Computed values

* SrCa3Mn4O12 (space group Pm): PBE+U volume 11.1 Å³ per atom